Simulation summary

Within PBEsol, H4CrO2Br2 in C2/m is found to have a largest spin moment on one atom of 3.191 μB.
PbMoF6 in R-3 was studied in BEEF-vdW, where its largest spin moment on one atom equals 1.703 μB.
Within AM05+U, CrSbF₆ in R3̄ ([11̄00]–[0001] shear strain: +4.5%) is found to have a largest spin moment on one atom of 2.909 μB.
VTiTaO6 in P42nm was studied in r²SCAN+rVV10, where its largest spin moment on one atom equals 1.577 μB.
Within optB86b-vdW+U, MoTlOCl₄ in C2 (-1.5% (100) biaxial strain) is found to have a largest spin moment on one atom of 0.930 μB.
Within r²SCAN+rVV10, α-AuO₂F₆ (at 1 GPa) is found to have a largest spin moment on one atom of 0.336 μB.
Within BEEF-vdW, CuNiGe₃O₈ in Cm (ε_biax = -2.25% in the (100) plane, all other strains zero) is found to have a largest spin moment on one atom of 1.539 μB.
Within r²SCAN+rVV10, MoGaO₃ in P2₁/m (remark: not the ground state) is found to have a largest spin moment on one atom of 1.953 μB.
Ba₂IrPdO₆ in Fm3̄m (constrained to the Ba₂IrNiO₆ lattice) was studied in HISS, where its largest spin moment on one atom equals 1.611 μB.
Within rVV10, Sn₂MoSiO₆ in R3 (remark: doubtful: two programs disagree under rVV10) is found to have a largest spin moment on one atom of 1.223 μB.
AgCuAsO₄ in I4̄ ([100]–[001] shear strain: +1.5%) was studied in rev-vdW-DF2, where its largest spin moment on one atom equals 0.534 μB.
Within r2SCAN, Sr₂CuAgF₈ in Fmmm (remark: doubtful: two programs disagree under PBEsol) is found to have a largest spin moment on one atom of 0.774 μB and an energy of mixing from SrAgF4 and SrCuF4 in the I4/mcm structure of -16.27 meV/atom.
Within HSE12s, FeCo₂PdN in P4/mmm is found to have a largest spin moment on one atom of 3.319 μB.
Within HSE06, FeGa₂Te₄ in P4̄2m (remark: not the ground state) is found to have a largest spin moment on one atom of 3.611 μB.
Within r2SCAN, BaIr in R3̄m (at 2 GPa) is found to have a largest spin moment on one atom of 0.540 μB.
CuCl₃ in C2/m was studied in r²SCAN+D3(BJ) (remark: not the ground state), where its largest spin moment on one atom equals 0.790 μB.